Formula & Symmetry & Theory & Result \\
\hline
Yb2Si5N8 & Cc & DFT (r2SCAN) & density-of-states mass of conduction electrons 0.66 mₑ; effective density of states at the conduction band edge at 300 K 1.4e+19 cm⁻³; splitting between the lowest and second-lowest conduction bands 0.63 eV; density of states effective mass of holes 44 mₑ; valence-band effective DOS at 300 K 7.4e+21 cm⁻³; energy separation ΔE to the next valence band 0.00 eV \\
TbHoO2Br2 & P4mm & r2SCAN+rVV10 & density-of-states mass of conduction electrons 0.61 mₑ; effective density of states at the conduction band edge at 300 K 1.2e+19 cm⁻³; splitting between the lowest and second-lowest conduction bands 0.38 eV; mh* 1.7 mₑ; density of states effective mass of holes 1.8 mₑ; valence-band effective DOS at 300 K 6e+19 cm⁻³ \\
PdSc3O6 & R-3 & DFT (r2SCAN) & density-of-states mass of conduction electrons 18 mₑ; effective density of states at the conduction band edge at 300 K 1.9e+21 cm⁻³; ΔE to next CB (same spin) 0.00 eV; mh* 22 mₑ; density of states effective mass of holes 17 mₑ; valence-band effective DOS at 300 K 1.7e+21 cm⁻³ \\
Rb3PbF7 & Cm & DFT (r2SCAN) & density-of-states mass of conduction electrons 1.1 mₑ; effective density of states at the conduction band edge at 300 K 3.1e+19 cm⁻³; splitting between the lowest and second-lowest conduction bands 4.01 eV; mh* 20 mₑ; density of states effective mass of holes 18 mₑ; valence-band effective DOS at 300 K 1.9e+21 cm⁻³ \\
CrN6H18I7 & C2/m & r2SCAN+U+rVV10 & density-of-states mass of conduction electrons 5.7 mₑ; effective density of states at the conduction band edge at 300 K 3.4e+20 cm⁻³; ΔE to next CB (same spin) 0.22 eV; E_CBM(opposite spin) − E_CBM 0.01 eV; mh* 2.0 mₑ; density of states effective mass of holes 3.2 mₑ \\
Fr4TcO5 & I4 & DFT (r2SCAN) & density-of-states mass of conduction electrons 4.2 mₑ; effective density of states at the conduction band edge at 300 K 2.2e+20 cm⁻³; ΔE to next CB (same spin) 0.06 eV; E_CBM(opposite spin) − E_CBM 0.26 eV; mh* 10 mₑ; density of states effective mass of holes 4.9 mₑ \\
SiTe2 & Ibam & r2SCAN+rVV10 & density-of-states mass of conduction electrons 0.39 mₑ; effective density of states at the conduction band edge at 300 K 6e+18 cm⁻³; splitting between the lowest and second-lowest conduction bands 2.06 eV; mh* 0.89 mₑ; density of states effective mass of holes 1.7 mₑ; valence-band effective DOS at 300 K 5.4e+19 cm⁻³ \\
Cs2Au2SeS & Amm2 & r2SCAN+rVV10 & density-of-states mass of conduction electrons 0.79 mₑ; effective density of states at the conduction band edge at 300 K 1.7e+19 cm⁻³; splitting between the lowest and second-lowest conduction bands 0.16 eV; mh* 1.0 mₑ; density of states effective mass of holes 1.2 mₑ; valence-band effective DOS at 300 K 3.3e+19 cm⁻³ \\
elpasolite Rb2KCuF6 & - & DFT (r2SCAN) & density-of-states mass of conduction electrons 31 mₑ; effective density of states at the conduction band edge at 300 K 4.3e+21 cm⁻³; ΔE to next CB (same spin) 0.00 eV; density of states effective mass of holes 38 mₑ; valence-band effective DOS at 300 K 5.9e+21 cm⁻³; VB1–VB2 splitting in the spin channel of the VBM 0.00 eV \\
PbSn3Br8 & R-3m & r2SCAN+rVV10 & density-of-states mass of conduction electrons 0.62 mₑ; effective density of states at the conduction band edge at 300 K 1.2e+19 cm⁻³; splitting between the lowest and second-lowest conduction bands 0.85 eV; mh* 1.4 mₑ; density of states effective mass of holes 3.7 mₑ; valence-band effective DOS at 300 K 1.8e+20 cm⁻³ \\
Lu2ZnSe4 & Fd-3m & r2SCAN+rVV10 & density-of-states mass of conduction electrons 0.19 mₑ; effective density of states at the conduction band edge at 300 K 2.1e+18 cm⁻³; splitting between the lowest and second-lowest conduction bands 1.47 eV; mh* 0.70 mₑ; density of states effective mass of holes 1.6 mₑ; valence-band effective DOS at 300 K 5e+19 cm⁻³ \\
MnTeO3 & Pnma & r2SCAN+U & density-of-states mass of conduction electrons 1.5 mₑ; effective density of states at the conduction band edge at 300 K 4.6e+19 cm⁻³; ΔE to next CB (same spin) 0.01 eV; mh* 2.6 mₑ; density of states effective mass of holes 5.4 mₑ; valence-band effective DOS at 300 K 3.2e+20 cm⁻³ \\
LiNiO2 & P2_1/c & r2SCAN+U & density-of-states mass of conduction electrons 10 mₑ; effective density of states at the conduction band edge at 300 K 8e+20 cm⁻³; ΔE to next CB (same spin) 0.00 eV; mh* 1.4 mₑ; density of states effective mass of holes 1.8 mₑ; valence-band effective DOS at 300 K 6.1e+19 cm⁻³ \\
K3Y2US6 & C2/m & r2SCAN+rVV10 & density-of-states mass of conduction electrons 0.75 mₑ; effective density of states at the conduction band edge at 300 K 1.6e+19 cm⁻³; ΔE to next CB (same spin) 0.45 eV; E_CBM(opposite spin) − E_CBM 0.17 eV; mh* 12 mₑ; density of states effective mass of holes 8.4 mₑ \\
C12H28Cl2CuN4O10 & P-1 & r2SCAN+rVV10 & density-of-states mass of conduction electrons 17 mₑ; effective density of states at the conduction band edge at 300 K 1.8e+21 cm⁻³; ΔE to next CB (same spin) 2.85 eV; E_CBM(opposite spin) − E_CBM 2.83 eV; density of states effective mass of holes 16 mₑ; valence-band effective DOS at 300 K 1.7e+21 cm⁻³ \\
CaCoF4 & Cmmm & r2SCAN+U & density-of-states mass of conduction electrons 49 mₑ; effective density of states at the conduction band edge at 300 K 8.7e+21 cm⁻³; ΔE to next CB (same spin) 0.81 eV; mh* 33 mₑ; density of states effective mass of holes 16 mₑ; valence-band effective DOS at 300 K 1.6e+21 cm⁻³ \\
MnGa2S4 & Pm & DFT (r2SCAN) & density-of-states mass of conduction electrons 0.78 mₑ; effective density of states at the conduction band edge at 300 K 1.7e+19 cm⁻³; ΔE to next CB (same spin) 0.14 eV; mh* 1.1 mₑ; density of states effective mass of holes 2.4 mₑ; valence-band effective DOS at 300 K 9.2e+19 cm⁻³ \\
C12H20Si2 & C222_1 & r2SCAN+rVV10 & density-of-states mass of conduction electrons 2.8 mₑ; effective density of states at the conduction band edge at 300 K 1.1e+20 cm⁻³; splitting between the lowest and second-lowest conduction bands 0.00 eV; mh* 11 mₑ; density of states effective mass of holes 9.8 mₑ; valence-band effective DOS at 300 K 7.6e+20 cm⁻³ \\
AgPuCl4 & C2/m & r2SCAN+rVV10 & density-of-states mass of conduction electrons 25 mₑ; effective density of states at the conduction band edge at 300 K 3.1e+21 cm⁻³; ΔE to next CB (same spin) 0.19 eV; density of states effective mass of holes 32 mₑ; valence-band effective DOS at 300 K 4.5e+21 cm⁻³; VB1–VB2 splitting in the spin channel of the VBM 0.07 eV \\
cubic perovskite SrSiO3 & - & DFT (r2SCAN) & density-of-states mass of conduction electrons 0.34 mₑ; effective density of states at the conduction band edge at 300 K 5e+18 cm⁻³; splitting between the lowest and second-lowest conduction bands 2.62 eV; mh* 1.6 mₑ; density of states effective mass of holes 4.3 mₑ; valence-band effective DOS at 300 K 2.2e+20 cm⁻³ \\
SrMoSiO5 & C2/c & r2SCAN+U & density-of-states mass of conduction electrons 8.9 mₑ; effective density of states at the conduction band edge at 300 K 6.6e+20 cm⁻³; ΔE to next CB (same spin) 0.00 eV; mh* 0.76 mₑ; density of states effective mass of holes 6.6 mₑ; valence-band effective DOS at 300 K 4.3e+20 cm⁻³ \\
CsK2SbF6 & R3 & DFT (r2SCAN) & density-of-states mass of conduction electrons 1.2 mₑ; effective density of states at the conduction band edge at 300 K 3.2e+19 cm⁻³; splitting between the lowest and second-lowest conduction bands 0.81 eV; mh* 18 mₑ; density of states effective mass of holes 25 mₑ; valence-band effective DOS at 300 K 3.2e+21 cm⁻³ \\
Ce3Ti2N6 & I4/mmm & DFT (r2SCAN) & density-of-states mass of conduction electrons 9.8 mₑ; effective density of states at the conduction band edge at 300 K 7.7e+20 cm⁻³; ΔE to next CB (same spin) 0.00 eV; mh* 20 mₑ; density of states effective mass of holes 20 mₑ; valence-band effective DOS at 300 K 2.3e+21 cm⁻³ \\
Gd10S19 & P4_2/n & DFT (r2SCAN) & density-of-states mass of conduction electrons 0.46 mₑ; effective density of states at the conduction band edge at 300 K 7.8e+18 cm⁻³; ΔE to next CB (same spin) 0.21 eV; mh* 1.8 mₑ; density of states effective mass of holes 4.4 mₑ; valence-band effective DOS at 300 K 2.3e+20 cm⁻³ \\